Computed values

## amorphous InGaZnO4 of low density (5.24 g/cm³), O atom (bonded to 1 In and 2 Ga; 2.79 Å from the defect) at an O vacancy (charge +2; the missing O was bonded to 2 Ga and 1 Zn; nearest metals Zn at 2.8 Å, Ga at 3.0 Å, Ga at 3.1 Å, Ga at 3.1 Å and Zn at 3.1 Å)
LAK on r2SCAN geometries results
remark: such values missed their lab check; a learned potential made the glass; includes a lasting rearrangement of the glass
nuclear quadrupole coupling constant C_Q of ¹⁷O: 5.36 MHz